Computed values

* K2TiCl5 in P4/mmm: PBEsol magnetic moment 0.12 μB/atom
* SrCaAg2AsP in P-3m1, 2 + 2 superlattice: PET-OMAD-S (machine-learned potential) elastic constant C44 30.15 GPa, Poisson's ratio (Hill average) 0.262, longitudinal speed of sound in a polycrystal 4.306 km/s, transverse speed of sound in a polycrystal 2.446 km/s, elastic Debye temperature 288.7 K
* Co2PtPdCuSi in Pmm2, 3 + 3 superlattice: BEEF-vdW (remark: doubtful: it includes the strain energy of another functional's geometry) formation energy 0.08 eV/atom
* Cr2FeAl in Immm: SevenNet-0 (machine-learned potential) shear modulus (Hill average) 73.89 GPa, Young's modulus (Hill average) 196.5 GPa, Poisson's ratio (Hill average) 0.330, longitudinal speed of sound in a polycrystal 6.624 km/s, transverse speed of sound in a polycrystal 3.337 km/s, elastic Debye temperature 490.9 K